Computed values

- RbRhS2 (R3m): r²SCAN elastic Debye temperature 330.9 K
- MnAg3 (P4/mmm), +3.6% shear deformation between [110] and [001]: GGA-PBEsol mean distance to the nearest neighbour 2.814 Å, shortest distance from Mn to its first shell of neighbours 2.814 Å, longest distance from Mn to its first shell of neighbours 2.887 Å
- LuGa2 (P6/mmm): HSE lowest optical phonon at the zone centre (negative if imaginary) 59.80 cm⁻¹
- Ba2SnP2 (Immm): HSE computed band gap 0.0 eV